DFT results

GeSi₅N₈ in #166, substitutional antimony impurity at the silicon site (6-fold site), sublattice concentration 1/10; PBE; a-axis length 5.676 Å; unit cell dimension c 13.88 Å; average bond length at the dopant site (6 nearest neighbors) 2.076 Å; ΔV_atom/V_atom 5.420 %
Al₃CuNiIr (110) in #99, 8.4 Å slab; PBE; surface formation energy 1.4 J m-2
Cd₅SSe₄ in #44, neutral cadmium vacancy (next to 4 Se), 30-site supercell; PBE; computed width of the largest electronic gap close to E_F 0.699 eV; computed energy separation between the highest filled and lowest empty states 0.000 eV
AlNaTe₂ in #38, neutral aluminum-on-tellurium antisite (4-fold site), 36-atom cell, μ_i = μ_i(pure element); LDA (remark: doubtful: it includes the strain energy of another functional's geometry); defect formation enthalpy ΔH_f 2.5 eV
Hf₂LaKO₆ in #225; PBE; formation enthalpy -3.2 eV/atom
Sn₄S₅Te₃ in #160; PBEsol; density of states within about 0.4 eV of the Fermi energy 0.265 states/eV per atom
PbPd₂Y₂ in #127, neutral interstitial palladium, 30-site supercell; r²SCAN; maximum atomic displacement in the host lattice 0.556 Å
LaH₂F in #191; HSE06; computed band gap E_g 3.2 eV